DFT results

HSE06 with spin-orbit coupling where it matters, averaged at 300 K gives cubic GeTe (Fm-3m) a HSE06 mean hole effective mass mh* of 0.04 m₀. In experiments on GeTe (R3m), the hole mass is 0.3 m_e (2e+20 carriers per cm³, density-of-states).
HSE06 with spin-orbit coupling where it matters, averaged at 300 K, over all directions gives SiOS (#20) a HSE06 mean hole effective mass mh* of 2.84 m₀.
HSE06 with spin-orbit coupling where it matters, averaged at 300 K, over all directions predicts that TiSnO3 (#87) has a HSE06 mean hole effective mass mh* of 0.85 m₀.
HSE06 with spin-orbit coupling where it matters, averaged at 300 K, over all directions predicts that ZrNbWO6(AsO4) (#77) (carriers: holes) has a HSE06 mean hole effective mass mh* of 0.60 m₀.
HSE06 with spin-orbit coupling where it matters, averaged at 300 K predicts that rock-salt lithium hydride has a HSE06 mean hole effective mass mh* of 0.46 m₀.
HSE06 with spin-orbit coupling where it matters, averaged at 300 K, over all directions gives Ag3HgPO4 (#5) (carriers: holes) a HSE06 mean hole effective mass mh* of 0.22 m₀.
HSE06 with spin-orbit coupling where it matters, averaged at 300 K, over all directions predicts that Sm2O2Te (#139) (remark: without spin-orbit coupling) has a HSE06 mean hole effective mass mh* of 0.46 m₀.
HSE06 with spin-orbit coupling where it matters, averaged at 300 K, over all directions predicts that ThTeSe2 (#6) has a HSE06 mean hole effective mass mh* of 1.52 m₀.